Computed values

Sn2PbSi (P3m1, no. 156) | r2SCAN | electronic density of states near the Fermi level (within about 0.2 eV) 0.170 states/eV per atom
ordered Al2As0.5Sb0.5Bi (P2/m, no. 10), pressure: 1 GPa | LDA | electronic density of states near the Fermi level (within about 0.2 eV) 0.432 states/eV per atom
CaZnAgIn (F-43m, no. 216) | HSE06 | electronic density of states near the Fermi level (within about 0.2 eV) 0.252 states/eV per atom | average vF 10.75 10⁵ m/s | shear modulus (VRH average) 22.33 GPa | aggregate Young's modulus Y (VRH) 58.59 GPa | C11 69.15 GPa | C12 43.31 GPa
HfNiAs (P63/mmc, no. 194) | r2SCAN | electronic density of states near the Fermi level (within about 0.2 eV) 0.535 states/eV per atom | shear modulus (VRH average) 75.83 GPa | aggregate Young's modulus Y (VRH) 198.2 GPa | C11 309.9 GPa | C12 184.5 GPa | C13 96.41 GPa
cupric oxide (P42/mmc, no. 131) | vdW-DF-cx | electronic density of states near the Fermi level (within about 0.2 eV) 0.548 states/eV per atom | average vF 2.987 10⁵ m/s
ordered Hf0.5Zr0.5Ta2 (F-43m, no. 216) | r2SCAN | electronic density of states near the Fermi level (within about 0.2 eV) 2.182 states/eV per atom | free-carrier plasma energy averaged over all directions 4.075 eV | product of resistivity and electron mean free path, averaged over directions 7.728 10⁻¹⁶ Ω m²
Zr3Ga (Pm-3n, no. 223), at the lattice parameters of Ti3Ga | HSE06 | electronic density of states near the Fermi level (within about 0.2 eV) 0.877 states/eV per atom
TiNbSe4 (P2/m), -2% biaxial strain in the (001) plane | HSE06+D3(BJ) | electronic density of states near the Fermi level (within about 0.2 eV) 0.360 states/eV per atom | energy relative to the unstrained structure 8.501 meV atom⁻¹ | average of the two in-plane principal stresses (tension taken as positive) -3.503 GPa